DFT results

| compound | system | functional | Al-Sb distance (bond to the leaving group) [Å] |
|---|---|---|---|
| intermediate that forms as HBr cleaves the Al–Sb bond of an aqueous AlCl2(H2O)-SbH2 cluster representing AlSb | 3 further explicit waters, etchant at 1 mol/L, its parts already together, direct path with no adduct; at this point: with the bond whole and no new group other than water on the metal | B3LYP-D4/C-PCM | 3.280 |
| intermediate species in Al–Sb bond rupture through attack of OH⁻ on AlCl2(H2O)-SbH2 (a molecular model of AlSb) in aqueous medium | 3 further explicit waters, etchant at 1 mol/L, hydrolysis; at this point: with the bond broken and no new group other than water on the metal | B3LYP-D4/C-PCM | 4.621 |